{"formula": "BeHgMgS3", "sg": "Imm2", "xc": "GGA-PBEsol", "remark": "without LO-TO splitting", "highest zone-center phonon frequency [cm-1]": 526}
{"formula": "Sc2ZnGeO6", "sg": "R3", "xc": "rigid-ion Morse (force field)", "remark": "without LO-TO splitting", "highest zone-center phonon frequency [cm-1]": 802}
{"formula": "Au3Pt", "sg": "C2/m", "case": "(001) plane strained biaxially by -1.2%", "xc": "SevenNet-l3i5 (machine-learned potential)", "remark": "without LO-TO splitting", "highest zone-center phonon frequency [cm-1]": 136}
{"formula": "Zn3SeTe2", "sg": "P6_3mc", "xc": "GGA-PBEsol", "remark": "without LO-TO splitting", "highest zone-center phonon frequency [cm-1]": 229}
{"formula": "CdI2-type hafnium ditelluride", "case": "P = 1.5 GPa", "xc": "HSE06+D3(BJ)", "remark": "without LO-TO splitting", "highest zone-center phonon frequency [cm-1]": 204}
{"formula": "ZnCs4P2", "sg": "R-3m", "case": "(0001) plane strained biaxially by +0.8%", "xc": "GGA-PBEsol", "remark": "without LO-TO splitting", "highest zone-center phonon frequency [cm-1]": 409}
{"formula": "AlGa2InSb4", "sg": "Amm2", "case": "(100) plane strained biaxially by -3%", "xc": "r²SCAN", "remark": "without LO-TO splitting", "highest zone-center phonon frequency [cm-1]": 328}
{"formula": "RuY2Te", "sg": "R-3m", "xc": "HSE", "remark": "without LO-TO splitting", "highest zone-center phonon frequency [cm-1]": 194}
{"formula": "TlScGeI6", "sg": "P312", "xc": "PET-MAD-S 1.6 (machine-learned potential)", "remark": "without LO-TO splitting", "highest zone-center phonon frequency [cm-1]": 201}
{"formula": "Ba3Ti2O7", "sg": "Fmm2", "case": "at 2.5 GPa", "xc": "GGA-PBEsol", "remark": "without LO-TO splitting", "highest zone-center phonon frequency [cm-1]": 622}
{"formula": "Ti2CAs", "sg": "P6_3/mmc", "xc": "SevenNet-l3i5 (machine-learned potential)", "remark": "doubtful: it relaxed to a cell whose proportions differ from the given one's by over 8%; without LO-TO splitting", "highest zone-center phonon frequency [cm-1]": 566}
{"formula": "GdCa2O3", "sg": "P-3m1", "xc": "GGA-PBEsol", "remark": "not the ground state; without LO-TO splitting", "highest zone-center phonon frequency [cm-1]": 443}